Calculated properties

When cubic ordered Cd0.75Hg0.25Te (P-43m) is calculated with Stillinger-Weber (force field), the maximum zone-centre phonon frequency ω_max of the modelled cell is 198.9 cm-1 and the formation energy referenced to the F-43m phases of HgTe and CdTe is 0.017 meV atom⁻¹.
When monoclinic TiZr2Si3O12 (P2) is calculated with MACE-MPA-0+D3(BJ) (machine-learned potential), the maximum zone-centre phonon frequency ω_max of the modelled cell is 988.1 cm-1.